When the reaction (CH3)2NNH2* → CH3N(CH2)NH2* + H* on Mo(110) precovered with 2.3 (EtCp) per nm² (1.75 nm² cell) is calculated with harmonic transition-state theory on optB88-vdW//rev-vdW-DF2 (remark: the same calculation in rev-vdW-DF2 missed its lab check on clean surfaces' barriers; any barrier to entering the layer is left out; may be too fast, as any rise to the separated fragments isn't counted), the log₁₀ of the reaction probability per gas-surface collision at 300 °C, without blocking by the layer is -4.6.
When the reaction Rh(CH2CHCHCH2)(Cp)* → Rh(cyclo[CCHCHCHCH])(CH2CHCHCH2)* + H* on Rh(111) precovered with 5.7 NH per nm² (1.57 nm² cell) is calculated with harmonic transition-state theory on optB88-vdW//rev-vdW-DF2 (remark: the same calculation in rev-vdW-DF2 missed its lab check on clean surfaces' barriers; may be too fast, as any rise to the separated fragments isn't counted), the log₁₀ of the reaction probability per gas-surface collision at 300 °C, without blocking by the layer is -0.2.
When HCN* → CH* + N* on Ir(111) with 3.9 × 10¹⁴ N atoms/cm² present beforehand (1.03 nm² cell) is calculated with harmonic transition-state theory on RPBE//rev-vdW-DF2 (remark: the barrier may be too high, as the path starts above the reactants' lowest state; the layer rearranges into a higher form than its reference, and a lower one may exist; any barrier to entering the layer is left out), the log₁₀ of the reaction probability per gas-surface collision at 300 °C, without blocking by the layer is -13.2.
We ran harmonic transition-state theory on RPBE//rev-vdW-DF2 on the reaction RuCp2* → Ru(Cp)* + (Cp)* on Ru(10-15) precovered with 11.8 H per nm² (1.69 nm² cell) (remark: may be too fast, as any rise to the separated fragments isn't counted) and found that its log₁₀ of the reaction probability per gas-surface collision at 300 °C, without blocking by the layer is -10.2.
We ran harmonic transition-state theory on optB88-vdW//rev-vdW-DF2 on the reaction Al(CH3)2Cl* → Al(CH3)Cl* + CH3* on Al-terminated θ-CuAl2(001) precovered with 3.8 (Cp) per nm² (1.83 nm² cell) (remark: the same calculation in rev-vdW-DF2 missed its lab check on clean surfaces' barriers; the barrier may be far too high, as the path may not begin at the reactant's lowest pose; the layer rearranges into a higher form than its reference, and a lower one may exist; the search may have missed a lower arrangement of the layer; may be too fast, as any rise to the separated fragments isn't counted) and found that its log₁₀ of the reaction probability per gas-surface collision at 300 °C, without blocking by the layer is -11.9.